PBEsol with a finer k-mesh on r²SCAN+rVV10 geometries gives a wurtzite-phase Al0.67Sc0.33N (0001) layer between two grounded Ru (0001) contacts (8 cation planes thick, ordered alloy with zigzag chains of the rarer cation, hcp Ru strained to fit the film, abrupt single-domain model, with 1/3 N removed for each outermost cation at its top interface, polarized away from the top interface) (remark: not checked against measurements; includes any change in the interface's reconstruction) an energy change from the stoichiometric interface (relative to N2 at 0 K, uncorrected) of 1.76 eV per N removed.
LDA on r²SCAN+rVV10 geometries predicts that a short-circuited Pt(111)/wurtzite AlN(0001)/Pt(111) capacitor (8 cation planes thick, fcc Pt strained to fit the film, abrupt single-domain model, with 1/3 N removed for each outermost cation at its top interface, polarized away from the top interface) (remark: not checked against measurements; an electrode reconstructed; an electrode reconstructed in the reference capacitor; includes any change in the interface's reconstruction) has an energy change from the stoichiometric interface (relative to N2 at 0 K, uncorrected) of 2.16 eV per N removed.